Within rev-vdW-DF2, Ni(tmeda)Cl2 adsorbed on Si-terminated NiSi2(111) (tmeda: tetramethylethylenediamine) (remark: this method missed its lab check; some starts fell apart, so it may be short-lived) is found to have an adsorption energy, with more negative values meaning stronger binding of -1.59 eV and a ΔE_form, energy zero set by solid Ni and CH4, NH3, HCl and H2 gases of 3.51 eV.
Within r²SCAN+rVV10, NMe3 adsorbed on TiN(111), with a full layer of O in the places of the next N, and H on one O in three (non-dissociative adsorption, θ = 1.08 nm⁻²) (remark: not checked against measurements; an idealized termination) is found to have an Ead (negative values indicate attraction to the surface) of -1.14 eV.
atomic F on the bare (001) surface of monoclinic ZrO2 (adsorbate density 0.93 nm^-2) was studied in r²SCAN+rVV10 (remark: not checked against measurements; the surface is metastable, as it has a lower form; a bond of the surface opens), where its Ead (negative values indicate attraction to the surface) equals -3.74 eV and its E_ads (vs. ½ F2) equals -2.88 eV.
Within HSE06-D3//r²SCAN+rVV10, HfCp2Me2 adsorbed on amorphous SiO2 with 2.1 OSiMe3 and 2.1 OH per nm² (non-dissociative adsorption, θ = 0.69 nm⁻²) (remark: not checked against measurements; one small patch, and a learned potential made the glass; the surface is metastable, as it has a lower form) is found to have an Ead (negative values indicate attraction to the surface) of -0.90 eV.
BCl3 adsorbed on bare RuAl(110) (coverage 1.00 per nm², intact) was studied in vdW-DF2 (remark: the same calculation in r2SCAN+rVV10 missed its lab check; at best metastable, as a reacted form is lower in r2SCAN+rVV10), where its Ead (negative values indicate attraction to the surface) equals -0.37 eV.
acetylacetone (enol) adsorbed on bare Ge(100), with buckled dimers (p(2×2)) (non-dissociative adsorption, θ = 0.78 nm⁻²) was studied in r²SCAN+rVV10 (remark: this method missed its lab check), where its Ead (negative values indicate attraction to the surface) equals -1.25 eV.
Within r²SCAN+rVV10, MoF6 adsorbed on diamond(100)-(2×1) with one H on each dimer atom (non-dissociative adsorption, θ = 0.99 nm⁻²) (remark: not checked against measurements; the gap nearly closes, so it's sensitive to the cell and method) is found to have an Ead (negative values indicate attraction to the surface) of -0.56 eV.
Within r²SCAN+rVV10, atomic O adsorbed on fluorinated anatase TiO2(101), with 5.2 terminal F and 5.2 bridging F per nm² (adsorbate density 0.86 nm^-2) (remark: not checked against measurements) is found to have an Ead (negative values indicate attraction to the surface) of -1.68 eV and an E_ads (vs. ½ O2) of 1.16 eV.
NH3 on an otherwise clean W(110) surface (non-dissociative adsorption, θ = 0.88 nm⁻²) was studied in r²SCAN+rVV10 (remark: this method missed its lab check), where its Ead (negative values indicate attraction to the surface) equals -1.34 eV.
trisilylamine adsorbed on bare amorphous InGaZnO4 (coverage 0.86 per nm², intact) was studied in ωB97M-V//r²SCAN+rVV10 (remark: not checked against measurements; one small patch, and a learned potential made the glass; at best metastable, as a reacted form is lower in r2SCAN+rVV10), where its Ead (negative values indicate attraction to the surface) equals -1.91 eV.
cyclo-CH2CH2CH2CH2CHCH adsorbed on Mo(111) was studied in r²SCAN+rVV10//rev-vdW-DF2 (remark: the same calculation in rev-vdW-DF2 missed its lab check), where its adsorption energy, with more negative values meaning stronger binding equals -1.91 eV and its ΔE_form (ref. CH4(g) and H2(g)) equals 4.00 eV.
SiCl2/hydroxylated α-Al2O3(0001), bridging OH density 15.3 nm⁻² (non-dissociative adsorption, θ = 0.73 nm⁻²) was studied in r²SCAN+rVV10 (remark: not checked against measurements), where its Ead (negative values indicate attraction to the surface) equals -1.66 eV.